Computed values

The (100) surface of CaMgP (space group I4/mmm) (8.2 Å film) was studied in HSE06 (remark: doubtful: it includes the strain energy of another functional's geometry), where its surface formation energy equals 0.94 J m⁻².
Within PET-OMat-S (machine-learned potential), monoclinic Pd6Cu2Ge(100) surface (space group C2/m) (t_film = 8.0 Å) is found to have a surface formation energy of 1.44 J m⁻².
Within PBEsol, tetragonal In3Te(110) surface (space group P4/mmm) (t_film = 8.3 Å) is found to have a surface formation energy of 0.34 J m⁻².
tetragonal Cr3Rh4(100) surface (space group I4/mmm) (t_film = 3.9 Å) was studied in HSE06 (remark: doubtful: it includes the strain energy of another functional's geometry), where its surface formation energy equals 2.40 J m⁻².
Within PET-MAD-S 1.6 (machine-learned potential), the (010) surface of NaLiTe (space group Pnma) (6.8 Å film) is found to have a surface formation energy of 0.44 J m⁻².
Within MACE-MPA-0 (machine-learned potential), the (001) surface of IrN2 (space group P21/c) (4.6 Å film) (remark: doubtful) is found to have a surface formation energy of 0.57 J m⁻².
Within PET-OMat-S (machine-learned potential), the (110) surface of BeH2 (space group I-42d) (13.9 Å film) is found to have a surface formation energy of 0.91 J m⁻².
Within PBEsol, the (110) surface of Cs2Pt2NiSe4 (space group Fmmm) (8.5 Å film) is found to have a surface formation energy of 0.80 J m⁻².
Within HSE06, orthorhombic NiTi2O5(001) surface (space group Cmcm) (t_film = 9.8 Å) is found to have a surface formation energy of 1.25 J m⁻².
The (100) surface of Sc2GeTe4 (space group I-4m2) (8.7 Å film) was studied in r²SCAN, where its surface formation energy equals 0.30 J m⁻².
Within PBEsol, the (100) surface of BaCuBiAs (space group P4/nmm) (4.4 Å film) is found to have a surface formation energy of 0.56 J m⁻².
Within HSE06, the (110) surface of BaSr3Zn2 (space group C2/m) (4.3 Å film) (remark: doubtful: it includes the strain energy of another functional's geometry) is found to have a surface formation energy of 0.43 J m⁻².
monoclinic GaAl3P2Sb2(010) surface (space group Cm) (t_film = 8.2 Å) was studied in TM (remark: doubtful: it includes the strain energy of another functional's geometry), where its surface formation energy equals 0.70 J m⁻².
Within r²SCAN, monoclinic LaY3S6(010) surface (space group P2_1/m) (t_film = 7.9 Å) is found to have a surface formation energy of 0.86 J m⁻².
Within OFR2, the (001) surface of IrNi2 (space group I4/mmm) (5.1 Å film) is found to have a surface formation energy of 2.44 J m⁻².
Within MS-PBEl, the (0001) surface of Ag3Ga2 (space group R-3) (10.7 Å film) (remark: doubtful: it includes the strain energy of another functional's geometry) is found to have a surface formation energy of 0.49 J m⁻².
Within PET-OMAD-S (machine-learned potential), the (010) surface of Ta3Mo (space group P21/m) (6.9 Å film) is found to have a surface formation energy of 2.74 J m⁻².
Within r2SCAN+D3(BJ)-ATM, tetragonal VOF(001) surface (space group P4_12_12) (t_film = 6.1 Å) is found to have a surface formation energy of 1.56 J m⁻².
monoclinic MgSnGe2O6(001) surface (space group C2/c) (t_film = 8.0 Å) was studied in r²SCAN, where its surface formation energy equals 0.92 J m⁻².
trigonal Ir2RhCo3(11-20) surface (space group P3m1) (t_film = 5.3 Å) was studied in vdW-DF-C09 (remark: doubtful: it includes the strain energy of another functional's geometry), where its surface formation energy equals 3.34 J m⁻².
Within MACE-MPA-0 (machine-learned potential), the (100) surface of AgZn2BO4 (space group I-42m) (11.8 Å film) is found to have a surface formation energy of 1.15 J m⁻².
orthorhombic LiBi3O4At2(110) surface (space group Amm2) (t_film = 7.9 Å) was studied in r²SCAN, where its surface formation energy equals 0.46 J m⁻².
Within GAM, hexagonal KZnSb(11-20) surface (space group P6_3/mmc) (t_film = 4.5 Å) (remark: doubtful: it includes the strain energy of another functional's geometry) is found to have a surface formation energy of 0.28 J m⁻².
orthorhombic Al5PAsSb3(010) surface (space group Imm2) (t_film = 6.3 Å) was studied in PBEsol, where its surface formation energy equals 0.73 J m⁻².